## LaCu4P3 in P4/mmm, C substituting for P (4-fold site), 1 in 12
WC results
density of electronic states g(E) within roughly 0.4 eV on either side of the Fermi level: 0.346 states/eV per atom

## PdSn5 in Fmmm
hybrid DFT (HSE06) results
density of electronic states g(E) within roughly 0.4 eV on either side of the Fermi level: 0.397 states/eV per atom